crystal	system	functional	remark	result
hydrogen-covered Si0.5Ge0.5 (001) surface with 2×1 periodicity, apart from the reaction site, with in-plane lattice constrained to silicon (ε = −2.0%)	reaction Cl* + H* → HCl(g) (recombinative desorption) at the two atoms of one dimer (Si-Cl and Ge-H), cell cross-section 2.36 nm² parallel to the surface	rev-vdW-DF2//r2SCAN+rVV10	not checked against measurements; one random arrangement of the alloy	reaction energy ΔEr to the isolated products 2.24 eV
Si-Si bond cleavage in Si(SiH3)(OH)2-SiH3 (a cluster model of silicon) by OH⁻ in aqueous solution	3 extra explicit H2O, [etchant] = 1 M, associative pathway	LC-ωPBE-D3(BJ)/SMD//B3LYP-D4	this method missed its lab check; the change with temperature is unreliable	log₁₀(k_TST/s⁻¹) per bond (80 °C, [etchant] = 1 M) 5.0
one Re atom on a substrate-free 1H-MoS2 single layer with an isolated S vacancy in the upper atomic plane of S	-	r2SCAN+rVV10	this method missed its lab check; a lower state that displaces an atom of the sheet isn't counted	most favourable site energy per Re atom relative to bulk Re 3.25 eV; ΔE_min (ref. adatom on pristine sheet) -3.02 eV
Cu(111) with adsorbed BH3 and no other surface species or termination layer	coverage 1.14 × 10¹⁴ cm⁻², molecular state	rev-vdW-DF2	the same calculation in r2SCAN+rVV10 missed its lab check	E_ads (vs. ½ B2H6) -0.40 eV
Si-N hydrolysis in Si(OSiH3)(NH2)2-NHSiH3 (SiON cluster model, aqueous, H3PO4-assisted)	3 extra explicit H2O, [etchant] = 1 M, associative pathway	r2SCAN-D4/SMD//B3LYP-D4	this method missed its lab check; in ωB97M-V/SMD it lies below a neighboring minimum, so is no barrier from that side	Gibbs free energy of the fourth transition state (H transfer) relative to the separated reactants at 25 °C -53.3 kJ mol⁻¹
reaction cyclo[CH(SiH)CHCHCHCH]* → (Cp)* + SiH* on Co/Si-terminated CoSi(100)	-	RPBE//rev-vdW-DF2	-	activation energy from the adsorbed reactant 0.63 eV
amorphous SiCN:H with a hydrogen content of 39 at.% (simulation cell Si36N22C28H54)	reaction Si-CH3 + H2 → Si-H + CH4 of one molecule with one Si-CH3 bond, one bond selected for low E_product, r = 1.85 Å, θ(Si–C–X) = 108°/110°/114°, nearest neighbors of attacked Si: 2 N and 2 C, of leaving C: 3 H and 1 Si	rev-vdW-DF2 on r2SCAN+rVV10 geometries	barely checked against measurements; the glass is a bond-switching model; other bonds change too; probably about 0.2 eV too low, to judge by coupled cluster on molecules	saddle-point energy (isolated molecule + pristine glass taken as zero) 2.77 eV; E_act with respect to the molecule's most favorable state next to the bond 2.80 eV
single Ti_Si defect 4.1 Å beneath the Si-terminated NbSi2(10-12) surface	-	BEEF-vdW on rescaled rev-vdW-DF2 geometries	the same calculation in rev-vdW-DF2 missed its lab check on pure metals	reaction energy ΔE for host + Ti(s) → Ti-substituted host + Si(s) 1.00 eV
cleavage of the PS–S bond in gas-phase PS2	-	ωB97M-V//ωB97X-D3(BJ)	not checked against measurements	BDE at 0 K 3.14 eV
bare TiN(100) surface	C atom (bonded to H, 2 C and Ru; one of 5 alike) of intact adsorbed (benzene)(1,3-cyclohexadiene)ruthenium, surface coverage 0.86 nm⁻²	RPBE ΔSCF on r2SCAN+rVV10 geometries	not checked against measurements; partly dissociated, with a bond stretched by over 18%	core-level C 1s binding-energy shift (relative to C bonded to H, 2 C and Ru in gaseous Ru(C6H6)(chd), 1.43, 1.52 and 2.16 Å from its heavy neighbours, after adding the adsorbate-free surface's work function) -2.02 eV
single Si vacancy on Y-terminated YSi(010) (CrB type)	most stable termination, unreconstructed	DFT (PBEsol)	not checked against measurements; uses lower magnetic states in which it wasn't relaxed; this ideal face wouldn't be stable in equilibrium	effective formation energy with chemical potentials set by the stoichiometric bulk crystal at 300 °C 1.91 eV
the reaction HfHCl* → HfCl* + H* on Hf/N-terminated HfN(100)	-	rev-vdW-DF2	this method missed its lab check	activation energy from the adsorbed reactant 1.41 eV